We ran HISS on a thin (010)-oriented layer of LaAcS4 (~8 Å thick, indexed on the ordered crystal's axes, outermost Ac replaced by Y) and found that its ionisation energy is 5.51 eV.
We ran r2SCAN on rhombohedral BiCsSTe(11-20) [R3m, #160] (film 10.9 angstroms in thickness) and found that its ionisation energy is 4.11 eV.